We ran r2SCAN+rVV10 on Ca5BaTe6 [C2/m] and found that its C46 is 9.8 GPa. We ran r2SCAN+rVV10 on C4H14N2O11S2U [C2/c] and found that its computed Eg is 2.56 eV. We ran r2SCAN+rVV10 shifted to the HSE06 gap on AcPm2Tl3Te6 [C2/m] (remark: 4f levels left out) and found that its computed absorption threshold measured from the band-gap energy is 1.11 eV, its lowest photon energy with direct absorption coefficient α_dir ≥ 10 μm⁻¹ is 2.85 eV, its α_direct at λ = 589 nm is 0.019 per μm and its ideal solar cell efficiency for a 0.5 μm thick absorber with direct absorption only is 7.3 %. We ran r²SCAN on Rh6FeB3 [Cm] and found that its formation energy is -0.29 eV/atom. When MnAc6Ge2S14 [P3] is calculated with r2SCAN+rVV10, the net spin moment is 0.22 Bohr magnetons per atom. We ran r2SCAN+U+rVV10 on VN2F4 [P2/m] and found that its conduction-band density-of-states effective mass is 22 m_e, its effective conduction band density of states (300 K) is 2.6e+21 cm^-3, its gap to the next-higher conduction band in the same spin channel is 0.01 eV, its exchange splitting between the conduction band minima of the two spin channels is 0.69 eV, its mh is 8.7 m_e and its hole density-of-states effective mass is 16 m_e. We ran r²SCAN on AgRu3La6 [P21/m] and found that its Drude plasma frequency is 1.89 eV, its Fermi velocity vF (rms) is 2.48 ×10⁵ m/s, its ρ·λ is 36.9 ×10⁻¹⁶ Ω m², its minimum plasma energy ħω_p is 1.75 eV, its highest plasma frequency ωp in any direction is 2.13 eV and its resistivity–mean free path product along the best axis is 29.3 ×10⁻¹⁶ Ω m². We ran r2SCAN+rVV10 on Dy3CeCs3Se8 [R-3m] and found that its E(VB) − E(VB−1) is 0.00 eV. We ran r²SCAN on Zr5RuRh2 [Pbam] and found that its formation energy is -0.54 eV/atom. We ran r²SCAN on Pd3Ni3Sc2 [Pmmm] and found that its product of resistivity and electron mean free path along the least favourable axis is 13.4 ×10⁻¹⁶ Ω m² and its transport spin polarization is 10 %. When rhombohedral GeTe is calculated with r2SCAN + SOC, the spin-orbit-induced spin splitting in the valence band is 180 meV, the CB spin splitting is 40 meV and the spin-splitting parameter α of the conduction band is 0.95 eV Å. When RbMgPO4 [Pna21] is calculated with r²SCAN, the atomic volume is 15.9 Å3/atom. When InPdNiMg [F-43m] is calculated with r²SCAN, the ε″ (interband, 0.5 eV) is 11, the ε″ (interband, 0.75 eV) is 4.1, the ε″ (interband, 1 eV) is 5.2, the ε″ (interband, 1.25 eV) is 7.7, the ε″ (interband, 1.5 eV) is 8.9 and the ε″ (interband, 2 eV) is 12. When Ir4Ni3W2 [C2/m] is calculated with r²SCAN, the atomic volume is 13.3 Å3/atom. We ran r²SCAN on Zn3AuY2 [Fmmm] and found that its density of states at the Fermi energy is 0.59 per eV per atom. We ran r²SCAN on Ag4SbSe [P4/mmm] and found that its abs. cross section per particle volume (small sphere in water, 400–700 nm) is 17 μm²/μm³ and its abs. cross section per particle volume (small sphere in water, 700–1350 nm) is 10 μm²/μm³.